First-principles data

Formula, Symmetry, Case, Method, Remark, Magnetic moment [Bohr magnetons per atom]
tetragonal FeTe, P4/nmm, "sheet, 2 layers", DFT (LDA), -, 0.99
orthorhombic IrCoW, "Imma, no. 74", -, DFT-PBEsol, -, 0.33
MoCoSi, F-43m, -, SCAN, -, 0.30
orthorhombic NiFeB, "Fmmm, no. 69", -, DFT (LDA), -, 0.37
rhombohedral NiPd, "R-3m, no. 166", "(11-20) surface, 5.4 Å thick film", DFT-PBE, -, 0.57
rock-salt CrN, -, "(110) surface, 7.2 Å thick film", DFT-PBEsol, "not the ground state; doubtful: the cells may be in different spin or electronic states, so their differences needn't come from the stated change", 0.38
monoclinic VHf3O8, "Cm, no. 8", -, DFT-r2SCAN, -, 0.08
tetragonal NiCoFe2, "P4/mmm, no. 123", -, DFT (LDA), -, 1.90
hexagonal SnMn3, "P63/mmc, no. 194", "(0001) surface, 8.5 Å thick film", PW91, -, 1.72
trigonal CrSeTe, "P3m1, no. 156", "nanosheet, N = 3 layers", vdW-DF-cx, -, 0.79
Cr2Ti2HfZrN6, C2, -, DFT-PBE, -, 0.35
L11 CoPt, -, "(11-20) surface, 4.1 Å thick film", DFT-PBEsol, -, 1.21
L10 NiFe, P4/mmm, "(110) surface, 7.0 Å film", DFT-r2SCAN, -, 1.78
orthorhombic Co3FeMn2P3, "Amm2, no. 38", -, DFT (LDA), -, 0.86
MnFeCl4, C2/m, "sheet, 2 layers", DFT-PBE, -, 1.50
rhombohedral CoRu, "R-3m, no. 166", -, DFT-r2SCAN, not the ground state, 1.09